First-principles data

Within transition-state theory on rev-vdW-DF2//r²SCAN+rVV10, tricarbonyl(trimethylenemethane)ruthenium adsorbed on SiO2 (amorphous, 4.1 surface F per nm²) (surface cell area 1.45 nm², p = 10 Pa) (remark: not checked against measurements; one patch of a glass that a learned potential made; the slab has a lower form) is found to have a log10 of the equilibrium fractional coverage by the intact molecule at 250 °C, ignoring reactions of -8.6. A defect pair of a lithium dopant on a zinc site and a silicon dopant on a gallium site (LiZn–SiGa) in monoclinic InGaZnO4 (P2/m, monoclinic) (Ga and Zn ordered in rows, charge +1, spin 1/2, about C1 symmetry, nucleus: Ga with 5 O at 1.87 to 2.08 Å, 1.92 Å from the atom with the most spin) was studied in DFT-HSE06, where its nuclear quadrupole coupling constant (NQCC) of gallium-69 equals 13.7 MHz, its quadrupolar asymmetry parameter η_Q equals 0.58, its integrated spin magnetization in the atom's Voronoi volume equals -0.011 electrons, its atomic s spin population ρ_s (PAW sphere) equals -0.005 electrons and its p-projected spin magnetization within the atom's PAW sphere equals -0.010 electrons.